*Mo(N(CH₃)₂)4 → *Mo(CH₃NCH₂)(N(CH₃)₂)3 + *H over Si/Mo(110) (Si precoverage 14.3 atoms/nm²) (cell cross-section 1.75 nm^2) was studied in optB88-vdW//rev-vdW-DF2 (remark: the same calculation in rev-vdW-DF2 missed its lab check on clean surfaces' barriers; includes a transfer of charge that depends on the cell, and is probably overstated), where its barrier height from the adsorbed reactant to the transition state equals 0.67 eV. Within r2SCAN+rVV10//rev-vdW-DF2, CH₃NC(CH₃)(O)NCH₃* → Me-amd* + O* on the Ru(0001) surface (Me-amd: N,N'-dimethylacetamidinate) (remark: the same calculation in rev-vdW-DF2 missed its lab check) is found to have a barrier height from the adsorbed reactant to the transition state of 0.46 eV.